DFT results

Crystal  Symmetry  Case  Functional  Remark  Result  expt.
rhombohedral PtNiF<sub>6</sub>  R-3, No. 148  -  PET-OMat-S (machine-learned potential)  -  modulus of rigidity (Hill average) 27.23 GPa; Hill-averaged Young's modulus 65.82 GPa; elastic modulus C<sub>11</sub> 63.49 GPa; elastic modulus C<sub>12</sub> 6.16 GPa; elastic modulus C<sub>13</sub> 34.22 GPa; elastic modulus C<sub>33</sub> 88.33 GPa  -
orthorhombic GeHfO<sub>4</sub>  Cmmm, No. 65  -2.4% [001] uniaxial strain  GGA-PBE  -  lowest zone-center optical phonon frequency (negative if imaginary) 132.4 1/cm  -
tetragonal ZrCrCN  P4/mmm, No. 123  -  PET-OMat-S (machine-learned potential)  not the ground state  modulus of rigidity (Hill average) 132.6 GPa; Hill-averaged Young's modulus 329.1 GPa; elastic modulus C<sub>11</sub> 359.6 GPa; elastic modulus C<sub>12</sub> 145.1 GPa; elastic modulus C<sub>13</sub> 90.53 GPa; elastic modulus C<sub>33</sub> 548.1 GPa  -
rhombohedral GeZr<sub>3</sub>O<sub>8</sub>  R-3m, No. 166  -  r²SCAN  doubtful: it includes the strain energy of another functional's geometry  formation energy -3.1 eV atom⁻¹  -
Zr2FeSe2S2  Cm  +1% biaxial strain in the (001) plane  DFT-LDA  -  maximum local spin moment 2.438 μB  -
trigonal HfSnVSe<sub>6</sub>  P3m1, No. 156  -  rev-vdW-DF2  -  a 3.695 Å; cell parameter along the c axis 18.06 Å; density ρ 6.394 g/cm^3; mean nearest-neighbour (NN) spacing 2.642 Å  -
rhombohedral Pb<sub>3</sub>Ba  R-3m, No. 166  (0001) in-plane biaxial strain of -0.75%  r²SCAN  -  atomic volume 34 Å3/atom  -
Se  Pmma  +0.75% biaxial strain in the (010) plane  DFT-LDA  -  electronic DOS in a window of about ±0.2 eV centered on the Fermi energy 0.513 states/eV per atom  -
cubic strontium titanium trioxide  Pm-3m, No. 221  +1% [001] uniaxial strain  GGA-PBE  -  lowest zone-center optical phonon frequency (negative if imaginary) -178.4 1/cm; one-third of the trace of the high-frequency dielectric tensor 6.347  unstrained SrTiO3 (perovskite, Pm-3m): electronic permittivity 5.2
quadruple perovskite CaCu3Mn4O12  Im-3  -  GGA-PBE  -  formation energy -1.5 eV atom⁻¹  -
orthorhombic SnTi<sub>2</sub>Ba<sub>3</sub>O<sub>9</sub>  Cmmm, No. 65  -  rigid-ion Morse (force field)  -  K<sub>0</sub> 160 GPa  -
cubic Ga<sub>5</sub>CuSe<sub>8</sub>  F-43m, No. 216  -  r²SCAN  -  electronic DOS in a window of about ±0.4 eV centered on the Fermi energy 0.229 states/eV per atom  -
HfZrSnSiO8  Pmmm  -  AM05  -  CBM effective mass 0.49 m_e  -
CaCoO2  P4/mmm  -  vdW-DF-cx  -  lowest zone-center optical phonon frequency (negative if imaginary) 209.2 1/cm  -
orthorhombic ordered ZnSe<sub>0.2</sub>Te<sub>0.8</sub>  Imm2, No. 44  (001) in-plane biaxial strain of +1.5%  r²SCAN  -  E<sub>strain</sub> 2.571 meV per atom; average in-plane stress (σ<sub>xx</sub> + σ<sub>yy</sub>)/2 (tensile > 0) 1.017 GPa  -
hexagonal-diamond germanium  P6<sub>3</sub>/mmc, No. 194  -  GGA-PBE  -  lowest zone-center optical phonon frequency (negative if imaginary) 52.52 1/cm  -
monoclinic ordered In<sub>0.5</sub>Sc<sub>0.5</sub>N  C2/m, No. 12  -  GGA-PBE  -  theoretical direct gap E<sub>g</sub>,dir 1.467 eV  -
orthorhombic TaLi<sub>3</sub>Se<sub>2</sub>Te<sub>2</sub>  Cmm2, No. 35  -  PBE+SOC  doubtful  CBM effective mass 1.53 m_e  -
tetragonal ordered Nb<sub>0.5</sub>Ta<sub>0.5</sub>C  P4/mmm, No. 123  -  GGA-PBE  -  formation energy -0.6 eV atom⁻¹  -
WS2  -  sheet, -0.8% biaxial strain in its plane  HSE06@PBE  -  theoretical direct gap E<sub>g</sub>,dir 2.447 eV  -
SnGeSc2Sb2S8  C222  +4.5% biaxial strain in the (001) plane, other dimensions held  GGA-PBEsol  -  CBM effective mass 0.12 m_e  -
orthorhombic VMo<sub>3</sub>S<sub>8</sub>  Imm2, No. 44  +0.5% [001] uniaxial strain  GFN1-xTB (tight binding)  doubtful: it relaxed to a cell whose proportions differ from the given one's by over 8%  atomic volume 17 Å3/atom  -
2H-SiC  P63mc  at 10 GPa  r²SCAN  -  enthalpy relative to the zinc-blende phase 4.23 meV per atom  -
tetragonal Ti<sub>2</sub>BaSrO<sub>6</sub>  P4/mmm, No. 123  (001) in-plane biaxial strain of +2%, no out-of-plane cell relaxation  r2SCAN+D3(BJ)  -  E<sub>strain</sub> 13.02 meV per atom; average in-plane stress (σ<sub>xx</sub> + σ<sub>yy</sub>)/2 (tensile > 0) 8.086 GPa  -